Computed values

r²SCAN gives Ba2TaVS6 (No. 12) an electron effective mass along b of 0.44 m_e, an electron effective mass along a direction 4° from [100] of 1.7 m_e and an electron m* at 4° relative to the a–b plane normal of 13 m_e. r²SCAN+rVV10 gives C8H20N2O9 (No. 15) an electron effective mass along b of 5.8 m_e and a conduction-band effective mass at 2° from the c axis of 46 m_e. r²SCAN predicts that AgHfF5 (No. 71) has an effective mass of electrons along the crystallographic c axis of 0.61 m_e, an electron m* (∥ a) of 0.67 m_e and an electron effective mass along b of 0.69 m_e. r²SCAN gives orthorhombic perovskite cadmium titanate (No. 62) an electron m* (∥ a) of 1.1 m_e, an effective mass of electrons along the crystallographic c axis of 1.1 m_e and an electron effective mass along b of 1.1 m_e. r²SCAN+U gives Sr2ScWO6 (No. 148) an electron mass m* in the basal (ab) plane of 0.97 m_e and an effective mass of electrons along the crystallographic c axis of 0.80 m_e. r²SCAN+rVV10 predicts that C3H11Br3InNSi (No. 14) has an electron effective mass along b of 0.68 m_e, a conduction-band effective mass at 19° from the c axis of 0.85 m_e and an effective electron mass at 19° to the a* axis of 0.90 m_e. r²SCAN predicts that Ba4GaIr2O10 (No. 36) has an effective mass of electrons along the crystallographic c axis of 14 m_e and an electron m* (∥ a) of 19 m_e. r²SCAN+rVV10 predicts that Cs2Np2SnSe6 (No. 12) has an electron effective mass along b of 40 m_e and an electron effective mass along a direction 3° from [100] of 49 m_e. r²SCAN predicts that SrCaSi (No. 129) has an electron mass m* in the basal (ab) plane of 0.66 m_e and an effective mass of electrons along the crystallographic c axis of 0.53 m_e. r²SCAN predicts that Cs3BaMg2F9 (No. 164) has an electron mass m* in the basal (ab) plane of 0.48 m_e and an effective mass of electrons along the crystallographic c axis of 0.51 m_e. r²SCAN gives YAgGe2S6 (No. 15) an effective electron mass at 17° to the a* axis of 0.63 m_e, an electron effective mass along b of 1.4 m_e and a conduction-band effective mass at 17° from the c axis of 2.8 m_e. r²SCAN+U predicts that Ag2NiInF7 weberite has an electron m* (∥ a) of 0.49 m_e, an electron effective mass along b of 0.51 m_e and an effective mass of electrons along the crystallographic c axis of 0.53 m_e. r²SCAN predicts that Li3Ce2AgS6 (No. 12) has an electron effective mass along b of 13 m_e. r²SCAN+rVV10 predicts that C14H7ClN4O5 (No. 2) has a me* at 6° from b of 3.7 m_e and an effective electron mass at 6° to the a* axis of 25 m_e. r²SCAN+rVV10 predicts that C4H14F4N2O2V (No. 2) has an electron effective mass along a direction 4° from [100] of 6.2 m_e and an electron effective mass at 13° from [011] of 28 m_e. r²SCAN+U predicts that TiRuF6 (No. 148) has an electron mass m* in the basal (ab) plane of 2.6 m_e and an effective mass of electrons along the crystallographic c axis of 2.1 m_e. r²SCAN+rVV10 gives LiGaBr3 (No. 11) an electron effective mass along b of 1.1 m_e, a conduction-band effective mass at 18° from the c axis of 1.6 m_e and an effective electron mass at 18° to the a* axis of 2.2 m_e. r²SCAN predicts that KScP2O7 (potassium scandium diphosphate) (No. 14) has an electron effective mass along b of 13 m_e and a conduction-band effective mass at 3° from the c axis of 34 m_e. r²SCAN+rVV10 gives NaBa2AcSe4 (No. 10) an electron effective mass along b of 0.32 m_e, an effective mass of electrons in the [101] direction of 0.33 m_e and an effective mass of electrons in the [10−1] direction of 2.7 m_e. r²SCAN+rVV10 predicts that BaCu2Te2 (No. 70) has an electron m* (∥ a) of 0.42 m_e, an effective mass of electrons along the crystallographic c axis of 0.45 m_e and an electron effective mass along b of 0.84 m_e. r²SCAN gives LaHf2F11 (No. 72) an effective mass of electrons along the crystallographic c axis of 23 m_e, an electron effective mass along b of 30 m_e and an electron m* (∥ a) of 46 m_e. r²SCAN+U+rVV10 predicts that NaCaCrCl6 (No. 163) has an electron mass m* in the basal (ab) plane of 23 m_e and an effective mass of electrons along the crystallographic c axis of 8.4 m_e. r²SCAN predicts that Sr2ZnRhO6 (P21/c) has an electron m* at 5° relative to the a–b plane normal of 1.3 m_e, an electron effective mass along a direction 5° from [100] of 2.4 m_e and an electron effective mass along b of 2.4 m_e. r²SCAN predicts that LaPuCd2Sb2O2 (P4mm) has an electron mass m* in the basal (ab) plane of 4.2 m_e and an effective mass of electrons along the crystallographic c axis of 20 m_e.